(101) scheelite-type CaWO4 surface, top layer CaO, then O by r2SCAN -> specific surface energy 0.70 J/m^2